[Te(HO₂)₂(OH)₂(H₂O)] species in an aqueous medium, square pyramidal, singlet, ligand bound by 2 O, protonated at O ×2; ligand, in any protonation state: peroxide by B3LYP-D4/C-PCM with 12 explicit outer waters → avg. d(Te–O_ligand) 2.146 Å, average Te–OH bond length 1.984 Å, mean Te–O(water) bond distance 2.520 Å, no. of H-bonds donated to outer H₂O 5, number of H-bonds accepted from outer-shell waters 6